DFT results

PBEsol+DMFT gives CdCu4O6Zn [Pmm2] a largest lasting moment of a d shell in the paramagnet of 0.838 μB and a largest instantaneous moment of a d shell of 0.935 μB.
vdW-DF3-opt2 gives Al3Sr2 [Fdd2] a volume of 27.5 Å³ per atom.
GGA-PBEsol predicts that Cd2OS [P-4m2] (remark: doubtful: the cell and its end members may not have kept one structure) has an energy of mixing from CdS and CdO in the F-43m structure of 52.61 meV/atom.
GGA-PBEsol gives Mg3SeTe2 [Immm] a formation energy of -0.95 eV per atom.
r²SCAN predicts that BeS4TeZn4 [R3m] (-2.4% [11-20] uniaxial strain) (remark: without LO-TO splitting) has a highest zone-center phonon of 594 cm⁻¹.
GGA-PBEsol gives CaMg3 [Fm-3m] an electron-phonon coupling constant λ of 0.303 and an electrons' mean free path at 300 K of 11.19 nm.
r²SCAN predicts that Ba2Ca2GeS8Si [Pm] has a volume of 25.3 Å³ per atom.
rVV10 gives HfS3Se5Sn3 [P3m1] an elastic constant C13 of 15.99 GPa, an elastic constant C33 of 34.70 GPa, an elastic constant C44 of 8.64 GPa and a Poisson's ratio (Hill average) of 0.271.
MS-PBEl predicts that Ta [Im-3m] (+1.2% uniaxial strain along [111]) has a resistivity times mean free path, ρλ (in the basal plane) of 4.140 10⁻¹⁶ Ω m², a resistivity times mean free path, ρλ (along c) of 4.107 10⁻¹⁶ Ω m², an energy relative to the unstrained cell of 1.246 meV/atom and a uniaxial stress, positive in tension of 2.118 GPa.
SevenNet-0 (machine-learned potential) gives K2TlCl3 [Immm] (+1.5% biaxial strain in the (100) plane) an energy relative to the unstrained cell of 1.133 meV/atom and a mean in-plane stress, positive in tension of 0.370 GPa.
rigid-ion Morse (force field) gives 9R perovskite BaO3Si ((11-20)-plane biaxial strain: +1.2%) a volume of 12.5 Å³ per atom.
HSE06 predicts that HfMgO6ScY [R3] has a density of 5.915 g/cm³, a mean distance to the nearest neighbour of 2.071 Å, a lattice constant a of 5.435 Å, a lattice constant c of 14.24 Å, a mean distance from Y to its 6 nearest neighbours of 2.282 Å and a mean distance from Sc to its 6 nearest neighbours of 2.137 Å.
r²SCAN predicts that InLuO8V2 [I-4] has a formation energy of -2.73 eV per atom.
HSE06 gives Ga2O3 [Pbcn] ((100)-plane biaxial strain: +1%) a calculated band gap of 4.22 eV. Experiment gives unstrained Ga2O3 (C2/m) a band gap of 4.66 eV.
PET-MAD-S 1.6 (machine-learned potential) gives As3Bi2Ga3In2 [R3m] a formation energy of -0.20 eV per atom.
LDA predicts that Cs2O3Pb2 [I213] has a formation energy of -1.50 eV per atom.